compound & space group & case & functional & remark & result & lab value \\
\hline
SrCaMnSe3 & Cmcm & - & TM & not the ground state & calculated widest gap near the Fermi level 0.958 eV; calculated gap between filled and empty levels 0.958 eV & - \\
MgCuVO4 & Cmcm, orthorhombic & Ti atom occupying a vanadium lattice site, 1 out of 6 & PBEsol & - & calculated widest gap near the Fermi level 1.265 eV; calculated gap between filled and empty levels 0.000 eV & - \\
spinel Ni2GeO4 & - & - & PBE0 & - & calculated widest gap near the Fermi level 4.471 eV; calculated gap between filled and empty levels 4.471 eV; largest spin moment on one atom 1.738 μB & ordered moment = 2.2 μB (cubic, for Ni, 4.2 K) \\
Sc3Al2N5 & R-3m, rhombohedral & C atom occupying a N lattice site (site 3 of 3), 1 out of 20 & PBEsol & - & calculated widest gap near the Fermi level 0.225 eV; calculated gap between filled and empty levels 0.000 eV & - \\
Na2SrSnI6 & R3, rhombohedral & - & r²SCAN+D3(BJ) & - & calculated widest gap near the Fermi level 3.323 eV; calculated gap between filled and empty levels 3.323 eV & - \\
GeNO2 & Pm, monoclinic & neutral O vacancy (site 3 of 4), 32-atom supercell & M06-SX & - & calculated widest gap near the Fermi level 4.316 eV; calculated gap between filled and empty levels 4.316 eV & - \\
InAsS3 & - & P atom occupying an As lattice site in a sheet, 1 out of 4 & HSE06 & - & calculated widest gap near the Fermi level 1.400 eV; calculated gap between filled and empty levels 1.400 eV & - \\
wurtzstannite Cu2ZnSiSe4 & - & Ni atom occupying a Cu lattice site, 1 out of 8 & DD-PBE0 & - & calculated widest gap near the Fermi level 1.318 eV; calculated gap between filled and empty levels 1.318 eV; net spin moment of the cell 1 μB; largest spin moment on one atom 0.902 μB & undoped Cu2ZnSiSe4 (wurtz-stannite, Pmn21): band gap = 2.2 eV (300 K, indirect) \\
zinc-blende MgSe & - & Si atom occupying a Mg lattice site, x_Si = 12.5% & HSE06 & - & calculated widest gap near the Fermi level 1.335 eV; calculated gap between filled and empty levels 1.335 eV & undoped MgSe (zinc blende, F-43m): band gap = 4.05 eV (300 K) \\
SiSb4Te7 & P-3m1, trigonal & - & HSE06 & - & calculated widest gap near the Fermi level 0.389 eV; calculated gap between filled and empty levels 0.389 eV & - \\
Ca3NbN3 & Cmcm, orthorhombic & O atom occupying a N lattice site (6-fold site), 1 out of 12 & HSE06 & doubtful: the k-mesh, or the interpolation on it, may be too coarse & calculated widest gap near the Fermi level 0.700 eV & - \\
pyrochlore Ca2Ta2O7 & - & Pt atom occupying a Ca lattice site, 1 out of 8 & PBEsol & - & calculated widest gap near the Fermi level 0.890 eV; calculated gap between filled and empty levels 0.000 eV & - \\